We ran r2SCAN meta-GGA on YSc2Ga2N5 (R3m) (on the lattice of YSc2In2N5) and found that its average nearest-neighbour interatomic distance is 2.299 angstrom and its average Ga-site bond length (6 nearest neighbors) is 2.277 angstrom.

We ran r2SCAN meta-GGA on RuTi2O6 (P312, trigonal) (in the TaTi2O6 lattice) and found that its average nearest-neighbour interatomic distance is 1.996 angstrom and its average Ru-site bond length (6 nearest neighbors) is 2.012 angstrom.